DFT results

At the rev-vdW-DF2 level, Ni on the Rh site in tetragonal Nb2RhCo2 (space group P4/mbm) (site fraction 1/6) (remark: doubtful: it includes the strain energy of another functional's geometry) shows a substitutional energy of 0.72 eV.

At the r2SCAN+rVV10 level, Pt on the Hf site in CdI2-type hafnium(IV) selenide (site fraction 1/9) shows a lattice constant a of 3.729 Å, a unit-cell edge length c of 6.231 Å, a mean dopant–neighbour distance over the 6 closest atoms of 2.561 Å and a relative change in mean atomic volume of -0.883 %.

At the GGA-PBEsol level, the (100) surface of CoPt8 (space group I4/mmm) (12.4 Å film) shows a magnetic moment per atom of 0.44 μ_B/atom.

According to HSE, the (100) surface of Au2Zn3 (space group Fdd2) (9.2 Å film) (remark: doubtful: it includes the strain energy of another functional's geometry) has a surface energy of 0.71 J/m².

According to HSE, trigonal MgZn2P2 (space group P-3m1) has a volume of 17.5 Å³ per atom.

According to HSE06+D3(BJ), neutral antisite S on the Pt sublattice (next to 3 S, 1 Se and 2 Te) in monoclinic Pt2S2SeTe (space group Cm) (supercell size: 36 atoms, reference: pure elements) (remark: doubtful: it includes the strain energy of another functional's geometry) has a formation energy E_f of 2.53 eV.

At the SCAN+rVV10 level, a 2D form of NbSe2I2 shows an ionisation energy of 5.49 eV.

According to GGA-PBEsol, monoclinic Ni3Cu4 (space group C2/m) has a heat of formation of 0.11 eV/atom.

According to r2SCAN+rVV10, a neutral vacant As site (site 1 of 3) in trigonal Ga5AlAs6 (space group P31m) (supercell size: 36 atoms, reference: pure elements) (remark: doubtful: it includes the strain energy of another functional's geometry) has a formation energy E_f of 3.89 eV.

According to HSE, Ti substituting for Sb (next to 6 Te) in GeSb4STe6 (space group P-3m1) (1 in 16) (remark: doubtful: it includes the strain energy of another functional's geometry) has a substitutional energy of -1.94 eV.

At the OFR2 level, monoclinic MnPt5 (space group C2/m) (remark: not the ground state; doubtful: it includes the strain energy of another functional's geometry) shows a heat of formation of -0.22 eV/atom.

At the PBEsol+DMFT level, the (010) surface of MnBiO4 (space group Cmmm) (6.7 Å film) shows a long-time d-shell moment in the paramagnet (maximum over sites) of 3.005 μ_B and a largest instantaneous d-shell moment m_inst of 3.238 μ_B.

According to r²SCAN, rhombohedral MgLu2TiO6(11-20) surface (space group R-3) (10.9 Å thick film) has a surface energy of 1.23 J/m².

According to HISS, the (11-20) surface of Al4PAsSb2 (space group P3m1) (4.1 Å film) has a calculated E_g^dir of 2.762 eV.

At the GGA-PBEsol level, monoclinic In5P3As2 (space group C2) shows a B_0 of 62 GPa.

At the optB88-vdW level, a (11-20)-oriented film of LaIrZn (thickness ~11 Å, Co replacing the outermost Ir atoms) shows a density of states within about 0.2 eV of the Fermi energy of 0.677 states/eV per atom.